Q: What does ωB97M-V//r2SCAN+rVV10 give for the reaction [C6H6N]* + GaMe3 → Me* + [C6H6N]GaMe2 (GaMe3 = trimethylgallium) at a full inhibitor layer of aniline (bound by aniline + OH* → C6H6N* + H2O; 4.2 per nm²) on amorphous HfO2 with 6.7 OH per nm² (1.19 nm² cell) (remark: not checked against measurements; from a constrained structure, not a true saddle; one patch of a glass that a learned potential made)?
A: The ΔE‡ relative to the separated reactants is 1.01 eV and the reaction barrier from the adsorbed state is 1.64 eV.

Task: estimate the rev-vdW-DF2//r2SCAN+rVV10 result for MoO2Cl2 adsorbed on a full inhibitor layer of butanal (bound by butanal → C4H7O* + ½ H2; 3.8 per nm²) on clean Ru(0001) (in-plane cell area 1.57 nm²) (remark: not checked against measurements).
Answer: molecular E_ads, negative for exothermic adsorption -1.21 eV

Q: What does transition-state theory on r2SCAN+rVV10 give for the reaction O-[C3H9Si]* + MoCl5 → O-MoCl4* + [C3H9Si]Cl at a full inhibitor layer of (dimethylamino)trimethylsilane (bound by SiMe3(NMe2) + H* → SiC3H9* + C2H7N; 2.5 per nm²), less one molecule per cell, on α-cristobalite SiO2(101) with 4.9 single silanols per nm² (1.63 nm² cell, gas at 10 Pa) (remark: not checked against measurements; an unconfirmed saddle; with estimated vibrations)?
A: The log10(net TOF / s⁻¹) at 250 °C, without competing reactions is -20.3, the log10(net TOF / s⁻¹) at 400 °C, without competing reactions is -16.2 and the log10(net TOF / s⁻¹) at 550 °C, without competing reactions is -13.6.

Q: What does optB88-vdW//r2SCAN+rVV10 give for a full inhibitor layer of 1-hexene (bound by BuCHCH2 → C6H11* + ½ H2) on clean TiN(100) (1.78 nm² supercell, coverage of 3.4 molecules/nm²) (remark: r2SCAN+rVV10 missed its lab check on layers' densities and losses; its electronic state is in doubt; the full layer is unfavourable at 200 °C and 100 Pa; this layer may not form)?
A: The mean reaction energy per molecule is -0.62 eV.

Task: estimate the r2SCAN+rVV10 result for tetrakis(dimethylamido)hafnium adsorbed on a full inhibitor layer of 1-hexene (bound by BuCHCH2 → C6H11* + ½ H2; 3.4 per nm²) on clean W(110) (in-plane cell area 1.48 nm²) (remark: not checked against measurements).
Answer: molecular E_ads, negative for exothermic adsorption -0.88 eV

Task: estimate the optB88-vdW//r2SCAN+rVV10 result for the reaction [C6H6N]* + SiH(NMe2)3 → NMe2* + [C6H6N]SiH(NMe2)2 (SiH(NMe2)3 = tris(dimethylamino)silane) at a full inhibitor layer of aniline (bound by aniline → C6H6N* + ½ H2; 5.4 per nm²) on clean Cu(111) (in-plane cell area 1.48 nm²) (remark: not checked against measurements; a surface atom is drawn up, over an unknown barrier).
Answer: energy of the adsorbed products relative to the separated reactants 0.56 eV and reaction energy from the separated reactants to the separated products 1.55 eV